WC predicts that Al₂AsSb [P-4m2, no. 115] has a harmonic average of the effective mass of holes over crystal directions of 0.182 m_e.